Computed values

PET-OMat-S (machine-learned potential) gives Sr2SiCO6 [R32] (+3% biaxial strain in the (0001) plane) a minimum optical phonon frequency ω_min at the Γ point (imaginary modes negative) of 88.07 cm-1.

MACE-MPA-0 (machine-learned potential) gives In4GaP5 [R3m] a minimum optical phonon frequency ω_min at the Γ point (imaginary modes negative) of 41.01 cm-1.

PBE+D3(BJ) predicts that B4N3P [P-6m2] has a minimum optical phonon frequency ω_min at the Γ point (imaginary modes negative) of -481.8 cm-1.

MACE-MPA-0 (machine-learned potential) predicts that Al2SbBi [R3m] has a minimum optical phonon frequency ω_min at the Γ point (imaginary modes negative) of 49.19 cm-1.

PET-OMAD-S (machine-learned potential) predicts that BaTaO3 [Pm-3m] has a minimum optical phonon frequency ω_min at the Γ point (imaginary modes negative) of 114.3 cm-1.

MACE-MPA-0 (machine-learned potential) predicts that TiNiAl2 [I4/mmm] has a minimum optical phonon frequency ω_min at the Γ point (imaginary modes negative) of 151.0 cm-1.

GFN1-xTB (tight binding) gives h-BN (under an applied pressure of 4 GPa) a minimum optical phonon frequency ω_min at the Γ point (imaginary modes negative) of 47.32 cm-1.

vdW-DF2 gives ordered Ga0.5Al0.5N [P3m1] (under an applied pressure of 0.5 GPa) a minimum optical phonon frequency ω_min at the Γ point (imaginary modes negative) of 184.9 cm-1.

r2SCAN gives B2 TiFe (biaxial ε∥ = +3.6%, (001) plane) a minimum optical phonon frequency ω_min at the Γ point (imaginary modes negative) of 226.7 cm-1.

PET-MAD-S 1.6 (machine-learned potential) predicts that RbCl [P6_3/mmc] has a minimum optical phonon frequency ω_min at the Γ point (imaginary modes negative) of 43.49 cm-1.

PBEsol predicts that ordered AlAs0.875Sb0.125 [Pmm2] has a minimum optical phonon frequency ω_min at the Γ point (imaginary modes negative) of 52.97 cm-1.

PBE gives TiO2 [P4_2/nmc] (remark: doubtful) a minimum optical phonon frequency ω_min at the Γ point (imaginary modes negative) of -49.70 cm-1.

PBEsol predicts that antifluorite Mg2Ge (lattice parameters set to Mg2Si values) has a minimum optical phonon frequency ω_min at the Γ point (imaginary modes negative) of 222.9 cm-1.

rev-vdW-DF2 predicts that 2H-WTe2 has a minimum optical phonon frequency ω_min at the Γ point (imaginary modes negative) of 22.69 cm-1.

rSCAN predicts that ordered Si0.5Ge0.5 [Pmma] has a minimum optical phonon frequency ω_min at the Γ point (imaginary modes negative) of 108.5 cm-1.

MACE-MPA-0 (machine-learned potential) gives Cu2InGaO4 [C2/m] (under an applied pressure of 7.5 GPa) a minimum optical phonon frequency ω_min at the Γ point (imaginary modes negative) of 83.61 cm-1.

LDA predicts that graphite (C) [P63/mmc] (+3% biaxial strain in the (0001) plane, other dimensions held) (remark: doubtful) has a minimum optical phonon frequency ω_min at the Γ point (imaginary modes negative) of -61.02 cm-1.

PET-OMat-S (machine-learned potential) gives ordered Ta0.25Nb0.75N [Pm] a minimum optical phonon frequency ω_min at the Γ point (imaginary modes negative) of 88.94 cm-1.

revTPSS predicts that CuAu-ordered GaSb0.5As0.5 [P-4m2] (biaxial ε∥ = +2.25%, (100) plane) has a minimum optical phonon frequency ω_min at the Γ point (imaginary modes negative) of 50.26 cm-1.

MACE-MPA-0 (machine-learned potential) predicts that Ag2AuSn [F-43m] has a minimum optical phonon frequency ω_min at the Γ point (imaginary modes negative) of 72.42 cm-1.

PBEsol gives AgLi7O4 [R-3m] a minimum optical phonon frequency ω_min at the Γ point (imaginary modes negative) of -108.4 cm-1, an average ε∞ of 3.642, a directionally averaged long-wavelength refractive index of 1.909 and a linear birefringence (e-ray index minus o-ray index) of 0.049.

PET-MAD-S 1.6 (machine-learned potential) predicts that InGaO3 [R3c] has a minimum optical phonon frequency ω_min at the Γ point (imaginary modes negative) of 143.3 cm-1.

PBEsol gives ordered Ge0.75Si0.25 [P-4m2] a minimum optical phonon frequency ω_min at the Γ point (imaginary modes negative) of 80.50 cm-1.

PET-MAD-S 1.6 (machine-learned potential) gives ordered PbS0.5Se0.5 [R-3m] (-1.5% strain along [1-100], no Poisson relaxation) a minimum optical phonon frequency ω_min at the Γ point (imaginary modes negative) of 46.95 cm-1.